Computed values

amorphous oxide of Ga and Zn in the atomic ratio 1:5, Zn atom (bonded to 4 O; 3.26 Å from the defect) at an O vacancy holding two H (charge 0; as two H on metals; the missing O was bonded to 4 Zn; nearest metals Zn at 1.6 Å, Zn at 2.1 Å, Zn at 2.1 Å, Zn at 2.7 Å and Zn at 3.5 Å) by HSE06 on r2SCAN geometries (remark: such values missed their lab check; a learned potential made the glass; includes a lasting rearrangement of the glass; the sign means little, as η is near 1) => ⁶⁷Zn quadrupole coupling constant (C_Q) -13.0 MHz
zinc-blende GaP, P-site Te paired with a P monovacancy, in its lowest form at each charge by hybrid DFT (HSE06) (remark: not checked against measurements) => P_min (q = +2, E_F at VBM), lowest principal value of the elastic dipole tensor P_ij (P > 0 for expansion) 0.3 eV, second-largest principal value of the elastic dipole tensor P_ij at q = +2 with the Fermi level at the valence band edge (positive sign for expansion) 9.6 eV, largest principal elastic dipole component, q = +2, Fermi level referenced to and set at the VBM (positive sign for lattice dilation) 10.3 eV
Al (Fm-3m), one bromine atom captured by a single vacancy, Br next to 12 Al by DFT (r2SCAN) (remark: not checked against measurements; the small cell strains the interstitial, raising its energy) => interstitial Br–vacancy binding energy without zero-point correction (positive = attractive) 3.44 eV, E_b of interstitial Br to the vacancy (with ZPE, E_b > 0 for attraction) 3.46 eV
W(CO)6* on rutile TiO2(110) fluorinated with 5.2 on-top and 5.2 bridging F per nm², coverage 0.87 per nm², intact by rev-vdW-DF2//r2SCAN+rVV10 (remark: not checked against measurements; the gap nearly closes, so it's sensitive to the cell and method; depends on the slab's thickness; the surface is metastable, as it has a lower form) => ΔE_ads (negative means binding) -0.37 eV
one Sn atom filling a single Si vacancy 5.4 Å beneath the Sc-terminated (010) facet of ScSi, axes c < a < b by BEEF-vdW on rescaled rev-vdW-DF2 geometries (remark: the same calculation in rev-vdW-DF2 missed its lab check on pure metals; run without spin, though it may be magnetic) => formation energy of substitutional Sn on the Si site (relative to bulk solid α-Sn and Si) 1.18 eV
grain boundary diffusion of Cl along the Σ5 (310)[001] symmetric tilt grain boundary in fcc Cu by DFT-PBEsol (remark: the same calculation in r2SCAN missed its lab check) => E(substitutional Cl) − E(most stable Cl state there) 0.00 eV, E(Cl_Cu + V_Cu pair) − E(most stable Cl state there) 0.03 eV, energy difference between the Cl interstitial or interstitialcy and the most stable state of Cl there 0.29 eV
clean Pd(100) surface after uptake of 19.8 Cl atoms/nm², 1.21 nm² cell by RPBE//r2SCAN+rVV10 (remark: a rebuilt layer, which a real surface needn't reach; its electronic state is in doubt; r2SCAN+rVV10 missed its lab check on level shifts; r2SCAN+rVV10's magnetism here may be an artefact) => Φ 5.83 eV, modification-induced work function change, ΔΦ 0.92 eV
additional nickel atom in the amorphous TiSi2O6 matrix, charge 0, mean over cells by DFT (r2SCAN) (remark: a learned potential made the glass; an electronic state is unsure) => Bader charge of Ni at the migration saddle point 0.55 e, total spin moment at the transition state (TS) of the hop 0.0 Bohr magnetons, nearest-neighbor distance of Ni at the transition state of migration 1.87 Å, strain energy of the amorphous host at the migration saddle point 0.78 eV